crystal & system & method & remark & energy of the substitutional O above the most stable state of O there [eV] & energy of the interstitial O above the most stable state of O there [eV] \\
\hline
O bulk diffusion in Nb (bcc) & - & PBEsol & the same calculation in r2SCAN missed its lab check & 1.99 & 0.00 \\
O diffusion along the coincidence interface of Mo(110) with Ru(0001) & matched at 15:16 surface cells, rotated by 24.7°, Ru strained by 3% and 0.9% & PBEsol & the same calculation in r2SCAN missed its lab check; an idealized interface & 0.48 & 0.00 \\
oxygen diffusion along the Σ=5 (001) twist boundary of face-centred cubic Cu & - & r2SCAN & this method missed its lab check & 0.40 & 0.00 \\